{"formula": "an O vacancy near the interface of orthorhombic Hf0.5Zr0.5O2(100) on amorphous Al2O3", "case": "0.8 Å into the orthorhombic Hf0.5Zr0.5O2 from interface 1, at a site bonded to 1 Al + 1 Hf + 1 Zr", "xc": "DFT-r2SCAN", "remark": "one site in one model; the same calculation in HSE06 missed its lab check", "effective electron correlation energy, U_eff, of the defect in charge state +1 [eV]": 0.25}
{"formula": "chlorinated m-HfO₂(1̄11), Cl areal density 9.2 × 10¹⁴ cm⁻²", "case": "reaction Hf(CF3COO)* + Cl* + CF3COOH(g) → Hf(CF3COO)2* + HCl(g) at a top Hf atom (originally bonded to 4 O and 3 Cl), 1.31 nm² cell", "xc": "r²SCAN+rVV10", "remark": "not checked against measurements; includes the strain of a crowded layer; may include a rearrangement of the surface", "reaction energy for uptake of the ligand [eV]": -0.55}